At the r2SCAN-D4//ωB97X-D3(BJ) level, gaseous YPhCl2 (name: dichloro(phenyl)yttrium) (remark: not checked against measurements) shows a vertical ionization energy of 8.90 eV, an adiabatic ionization energy (the cation is rearranged) of 7.60 eV, a vertical electron affinity of 1.04 eV, an adiabatic electron affinity (the anion is rearranged) of 1.29 eV and an anion vertical detachment energy (the anion is rearranged) of 1.49 eV.